| Crystal | Symmetry | Case | Functional | Result |
|---|---|---|---|---|
| Na4LiF5 | R-3m | uniaxial strain ∥ [0001]: -0.5% | GGA-PBEsol | E_strained − E_unstrained 0.077 meV per atom; uniaxial stress σ (positive in tension) -0.386 GPa |
| GeBi2Se2Te2 | I-4m2 | - | GGA-PBE | ΔEf -0.12 eV per atom |
| Pb6SSe2Te3 | P3m1 | - | rev-vdW-DF2 | atomic volume 42.0 A^3/atom |
| LaAgPbSb | P4/nmm | under biaxial strain of +1.5% in the (110) plane | GGA-PBE | atomic volume 28.1 A^3/atom |
| Ga5Al2P2As5 | R3m | - | r²SCAN | harmonic average of the effective mass of holes over crystal directions 0.185 m_e |
| Pt10HgPbSi2 | Pmmm | -0.5% biaxial strain in the (100) plane | GGA-PBEsol | electronic density of states near the Fermi level (within about 0.4 eV) 0.438 states/eV per atom; E_strained − E_unstrained 0.600 meV per atom; mean in-plane stress (negative in compression) -1.130 GPa |
| Si2GeO6 | C2 | uniaxial strain ∥ [100]: -1.5% | PBE0@PBE | calculated band-gap energy 7.30 eV |
| Li3Cd | Fm-3m | - | LDA (VWN) | electronic density of states near the Fermi level (within about 0.2 eV) 0.455 states/eV per atom; mean carrier speed at the Fermi energy 7.699 10⁵ m/s |
| Pt10PbSnSi2 | Pmmm | [100], [010] shear strain component = +5.4% | GGA-PBEsol | mean NN distance 2.518 angstrom; distance from lead to the closest atom in its first coordination shell 2.821 angstrom; largest Pb–ligand distance in the first coordination shell 2.977 angstrom |
| Ti2CoAl | P4/mmm | - | PET-OMat-S (machine-learned potential) | atomic volume 14.7 A^3/atom |
| MgZn2O3 | Cm | under biaxial strain of +1.2% in the (100) plane | LDA | harmonic average of the effective mass of holes over crystal directions 0.716 m_e |
| Al3NPAs | P3m1 | - | LDA | ΔEf -0.64 eV per atom |